{"formula": "Na2Zn2O3", "sg": "P21/c", "case": "(010) surface, ending in Na over Zn, from the bulk band edges", "xc": "HSE06", "ionization potential [eV]": 4.70}
{"formula": "orthorhombic Ti2CuLa5O7S5", "sg": "Pnma", "case": "(101)-oriented surface, Cu-terminated, with O beneath, from the bulk band edges", "xc": "HSE06", "ionization potential [eV]": 5.06}
{"formula": "tetragonal VSnSbO6", "sg": "P42nm", "case": "(110)-oriented surface, terminated by 3 O, with Sn2V2Sb2O6 beneath, from the bulk band edges", "xc": "r2SCAN+U", "ionization potential [eV]": 6.24}
{"formula": "rhombohedral Ru3Nb2Ge2", "sg": "R3m", "case": "(10-11)-oriented surface, Nb-terminated, with Ru, Ge, Ru, Nb and Ru beneath, from the bulk band edges", "xc": "r2SCAN", "ionization potential [eV]": 3.45}
{"formula": "orthorhombic chromium oxybromide (CrOBr)", "sg": "Pmmn", "case": "(001)-oriented surface, Br-terminated, with Cr beneath, from the bulk band edges", "xc": "r2SCAN+U+rVV10", "ionization potential [eV]": 6.23}
{"formula": "tetragonal MnRb3H5", "sg": "I4/mcm", "case": "(110)-oriented surface, Rb2H2-terminated, with Rb beneath, from the bulk band edges", "xc": "HSE06", "ionization potential [eV]": 4.51}
{"formula": "monoclinic RhSi3P3", "sg": "P21", "case": "(100)-oriented surface, terminated by a half layer of Si, with P, P, Si and Si beneath, from the bulk band edges", "xc": "r2SCAN", "ionization potential [eV]": 5.50}
{"formula": "α-zinc thioaluminate", "case": "(311)-oriented surface, terminated by a half layer of Al, with 3 S beneath, from the bulk band edges", "xc": "r2SCAN", "ionization potential [eV]": 6.84}
{"formula": "BeCdSn2As4", "sg": "I-4", "case": "(101) surface, ending in half a plane of Cd over As, from the bulk band edges", "xc": "HSE06", "ionization potential [eV]": 5.00}
{"formula": "orthorhombic Bi2BaS4", "sg": "Cmcm", "case": "(001)-oriented surface, BaS-terminated, with S beneath, from the bulk band edges", "xc": "r2SCAN+rVV10", "ionization potential [eV]": 4.56}
{"formula": "orthorhombic YBa4SbO8", "sg": "Cmmm", "case": "(101)-oriented surface, O-terminated, with Ba4YSbO6 beneath, from the bulk band edges", "xc": "r2SCAN", "ionization potential [eV]": 3.99}
{"formula": "CdY2S4 thiospinel", "case": "(100)-oriented surface, terminated by a half layer of Cd, with Y2S4 beneath, from the bulk band edges", "xc": "r2SCAN+rVV10", "ionization potential [eV]": 5.84}
{"formula": "α-copper pyrovanadate", "case": "(110)-oriented surface, terminated by 3 O (out of CuVO4), with CuVO (out of CuVO4) and V beneath, from the bulk band edges", "xc": "r2SCAN", "ionization potential [eV]": 7.75}
{"formula": "monoclinic Cd2Mg2Te3Se", "sg": "C2", "case": "(11-1)-oriented surface, Mg-terminated, with Te beneath, from the bulk band edges", "xc": "r2SCAN+rVV10", "ionization potential [eV]": 5.86}
{"formula": "spinel Cu2GeO4", "sg": "I41/amd", "case": "(001) surface, ending in half a plane of Cu over 2 O, from the bulk band edges", "xc": "r2SCAN", "ionization potential [eV]": 8.55}
{"formula": "BaY2PtO5", "sg": "P4/mbm", "case": "(100) surface, ending in Y over 2 O, from the bulk band edges", "xc": "r2SCAN", "ionization potential [eV]": 3.72}